First-principles data

Calculations on melt-quenched amorphous Nb0.5Ta0.5O2.5 with r2SCAN+rVV10 (remark: a learned potential made the glass; this method failed its lab check; its conductivities tend to be low) yield a vibrational thermal conductivity at 100 K in the Allen–Feldman model of 0.368 W/(m·K), a vibrational thermal conductivity at 150 K in the Allen–Feldman model of 0.499 W/(m·K), a vibrational thermal conductivity at 200 K in the Allen–Feldman model of 0.590 W/(m·K), a vibrational thermal conductivity at 250 K in the Allen–Feldman model of 0.655 W/(m·K), a vibrational thermal conductivity at 400 K in the Allen–Feldman model of 0.765 W/(m·K) and a vibrational thermal conductivity at 500 K in the Allen–Feldman model of 0.801 W/(m·K). With r2SCAN+rVV10, we obtain for amorphous Al2SiO5 (remark: a learned potential made the glass) a Cahill-Pohl minimum thermal conductivity at 300 K of 1.3 W/(m·K), a high-temperature limit of the Cahill-Pohl minimum thermal conductivity of 1.7 W/(m·K), a longitudinal sound velocity of 7.27 km s⁻¹ and a transverse speed of sound of 4.14 km s⁻¹. With r2SCAN+rVV10, we obtain for an amorphous solid of 80.0% TeO2, 10.0% Li2O, 10.0% Nb2O5 by moles (remark: a learned potential made the glass; this method failed its lab check; its conductivities tend to be low) a vibrational thermal conductivity at 600 K in the Allen–Feldman model of 0.618 W/(m·K). Calculations on melt-quenched amorphous Zr0.42Al0.23Hf0.18Si0.17O1.885 with r2SCAN+rVV10 (remark: a learned potential made the glass) yield a vibrational specific heat (harmonic, T = 100 K) of 0.166 J/g·K, a vibrational specific heat (harmonic, T = 150 K) of 0.264 J/g·K, a vibrational specific heat (harmonic, T = 200 K) of 0.345 J/g·K, a vibrational specific heat (harmonic, T = 250 K) of 0.407 J/g·K, a vibrational specific heat (harmonic, T = 300 K) of 0.455 J/g·K and a vibrational specific heat (harmonic, T = 400 K) of 0.519 J/g·K. With r2SCAN+rVV10, we obtain for amorphous Al60Si26K14 oxide (remark: a learned potential made the glass) a mass density of 2.586 g/cm^3, a Young's modulus of 76.283 GPa, a mean cationic coordination number ⟨CN⟩ of 4.654, an average bond length d_avg of 2.013 Å and a formation energy per atom of -3.046 eV per atom. With DFT (r2SCAN), we obtain for interstitial B in amorphous Nb2O5 (mean over sites) (remark: the same calculation in HSE06 failed its lab check; a learned potential made the glass) a trap level Et − Ev (2+/3+) of 2.94 eV, a trap level Et − Ev (1+/2+) of 2.97 eV and a trap level Et − Ev (1+/3+) of 2.96 eV. With r2SCAN+rVV10, we obtain for an amorphous solid of 20.0% Li2O, 80.0% GeO2 by moles (remark: a learned potential made the glass) a mass density of 3.97 g/cm^3. With r2SCAN+rVV10, we obtain for melt-quenched amorphous In0.54Sn0.46O1.73 (remark: a learned potential made the glass) a site-averaged In Born charge of 3.35 e, a site-averaged O Born charge of -2.12 e and a site-averaged Sn Born charge of 4.03 e. With r2SCAN+rVV10, we obtain for melt-quenched amorphous Zr0.5Ti0.42La0.08O1.96 (remark: a learned potential made the glass; this method failed its lab check; its conductivities tend to be low) a vibrational thermal conductivity at 600 K in the Allen–Feldman model of 1.21 W/(m·K). Calculations on amorphous Si94Sr6 oxide with DFT (r2SCAN) (remark: a learned potential made the glass) yield a calculated band gap including tail states of 4.616 eV. Calculations on amorphous Co82Zr18 with DFT (r2SCAN) (remark: a learned potential made the glass; this method failed its lab check) yield a vibrational thermal conductivity κ_vib (300 K) of 0.83 W/(m·K). With r2SCAN+rVV10, we obtain for amorphous As5S85Se10 (remark: a learned potential made the glass) a site-averaged As Born charge of 1.41 e, a site-averaged S Born charge of -0.09 e and a site-averaged Se Born charge of 0.12 e.